Simulation summary

We ran DFT (PBEsol) on the Fe1 Ni1 (10-10) surface [R-3m] (slab thickness = 5.8 Å) (remark: doubtful: it includes the strain energy of another functional's geometry) and found that its specific surface energy is 2.62 J m⁻².

When the (100) surface of HfZrN2 [Pmmn] (6.3 Å film) is calculated with DFT (PBE) (remark: doubtful: it includes the strain energy of another functional's geometry), the specific surface energy is 2.51 J m⁻².

When the ordered Mg0.5Zn0.5O (001) surface [I41/amd] (slab thickness = 6.5 Å) is calculated with rigid-ion Morse (force field), the specific surface energy is 1.06 J m⁻².

We ran SevenNet-l3i5 (machine-learned potential) on the Al2 Ca3 Ga1 Sb1 (100) surface [Imm2] (slab thickness = 4.3 Å) and found that its specific surface energy is 0.60 J m⁻².

When the Mg3 Pd1 (111) surface [Pm-3m] (slab thickness = 4.8 Å) is calculated with DFT (PBE) (remark: doubtful: it includes the strain energy of another functional's geometry), the specific surface energy is 0.79 J m⁻².

When the ordered MgS0.5Se0.5 (11-20) surface [P3m1] (slab thickness = 8.3 Å) is calculated with DFT (PBE), the specific surface energy is 0.45 J m⁻².

We ran DFT-LDA on the N2 Si1 Zn1 (11-20) surface [R3m] (slab thickness = 7.6 Å) (remark: doubtful: it includes the strain energy of another functional's geometry) and found that its specific surface energy is 1.68 J m⁻².

When the (010) surface of TiGeO4 [Cmmm] (9.6 Å film) is calculated with rigid-ion Morse (force field), the specific surface energy is 1.77 J m⁻².

When the (010) surface of TiGe2 [Immm] (7.0 Å film) is calculated with DFT (PBEsol), the specific surface energy is 1.63 J m⁻².

We ran DFT (PBEsol) on the Hf1 N3 Zr2 (001) surface [I4/mmm] (slab thickness = 6.8 Å) and found that its specific surface energy is 1.66 J m⁻².

We ran r2SCAN meta-GGA on the Ba2 Cu3 Lu1 O6 (101) surface [P4/mmm] (slab thickness = 3.6 Å) and found that its specific surface energy is 0.99 J m⁻².

We ran DFT (PBEsol) on the Pd1 Te2 (111) surface [Pa-3] (slab thickness = 3.8 Å) and found that its specific surface energy is 0.63 J m⁻².

We ran DFT (PBEsol) on the Cs2 I6 Sn1 (111) surface [Fm-3m] (slab thickness = 13.3 Å) and found that its specific surface energy is 0.06 J m⁻².

When the ordered Ge0.5Si0.5O2 (001) surface [C2] (slab thickness = 6.3 Å) is calculated with DFT (PBEsol), the specific surface energy is 1.27 J m⁻².

When the L11 CoPt (11-20) surface [R-3m] (slab thickness = 6.7 Å) is calculated with DFT (PBEsol), the specific surface energy is 2.40 J m⁻².

We ran DFT-LDA on the ordered Zr0.5Ti0.5N (11-20) surface [P-6m2] (slab thickness = 6.2 Å) (remark: doubtful: it includes the strain energy of another functional's geometry) and found that its specific surface energy is 2.78 J m⁻².

We ran DFT (PBE) on the C1 N1 Nb2 (10-10) surface [R-3m] (slab thickness = 3.6 Å) (remark: doubtful: it includes the strain energy of another functional's geometry) and found that its specific surface energy is 2.33 J m⁻².

When the Mg2 O3 Zn1 (10-10) surface [P-3m1] (slab thickness = 5.1 Å) is calculated with DFT-LDA, the specific surface energy is 2.00 J m⁻².

When the ordered NiSi0.5Ge0.5 (010) surface [Pmc21] (slab thickness = 11.3 Å) is calculated with DFT (PBE), the specific surface energy is 1.93 J m⁻².

When the C1 Ta1 (10-10) surface [P63mc] (slab thickness = 11.8 Å) is calculated with PET-OMat-S (machine-learned potential), the specific surface energy is 1.81 J m⁻². In the lab, C1 Ta1 (phase not stated) shows a mean surface energy of 1.29 J/m² (1373 K).

When the Al2 As3 In1 (010) surface [Imm2] (slab thickness = 12.4 Å) is calculated with PBEsol+D3(BJ) (remark: doubtful: it includes the strain energy of another functional's geometry), the specific surface energy is 1.04 J m⁻².

When the N2 V1 W1 (100) surface [Imm2] (slab thickness = 4.2 Å) is calculated with DFT (PBE), the specific surface energy is 2.76 J m⁻².

When the CuPt-ordered InP0.5As0.5 (11-20) surface (slab thickness = 6.3 Å) is calculated with revPBE (remark: doubtful: it includes the strain energy of another functional's geometry), the specific surface energy is 0.44 J m⁻².

When the (101) surface of BaCr2As2 [I4/mmm] (7.6 Å film) is calculated with DFT (PBEsol) (remark: not the ground state; doubtful), the specific surface energy is 0.99 J m⁻².